DFT results

compound	symmetry	functional	result
CaTi4Ir5	P4/mmm	r²SCAN	D(E<sub>F</sub>) with spin-orbit interaction 0.68 per eV per atom; cohesive energy with SOC 6.10 eV/atom
Pd3Au4Al4	Immm	r²SCAN	D(E<sub>F</sub>) with spin-orbit interaction 0.26 per eV per atom
AuFe<sub>2</sub>Pt	Pmmm, orthorhombic	r²SCAN	D(E<sub>F</sub>) with spin-orbit interaction 0.52 per eV per atom
ScCoIr2B2	Cmmm	r²SCAN	D(E<sub>F</sub>) with spin-orbit interaction 0.23 per eV per atom; cohesive energy with SOC 6.27 eV/atom